An ordered alloy with calcium at a site fraction x = 1/16 on the ruthenium sublattice of Ru [P6<sub>3</sub>/mmc, no. 194] (neutral Ru<sub>15</sub>Ca supercell, space group P-6m2) was studied in r2SCAN (remark: good to about 1 Å³), where its (V<sub>alloy</sub> − V<sub>host</sub>) per Ca atom equals 8.0 Å³.